First-principles data

DFT-LDA run on W2TiMoS8 (P3m1), V substituting for Mo, 1 in 4 (remark: doubtful: it includes the strain energy of another functional's geometry) finished: substitution energy = 0.08 eV
DFT-LDA run on rhombohedral InGaAl3Sb5 (R3m), (11-20) surface plane, film 4.4 angstroms in thickness finished: E_vac − E_VBM = 5.09 eV
DFT (PBEsol) run on trigonal Pt4CuAg3Bi8 (P-3m1) finished: volume per atom = 23.4 Å³ per atom
r2SCAN meta-GGA run on tetragonal CaRu4Sn6 (I-42m) finished: E_f = -0.27 eV/atom